Calculated properties

## AgHgSI in P2₁2₁2₁, (0 1 0) face, 11.3-Å-thick slab
HSE06 hybrid DFT results
computed smallest valence-to-conduction band gap at the same k-point: 2.761 eV

## CsRbZn2P2 in P-3m1, (11-20) surface, 8.1 Å film
r2SCAN+D3(BJ)-ATM results
computed smallest valence-to-conduction band gap at the same k-point: 1.745 eV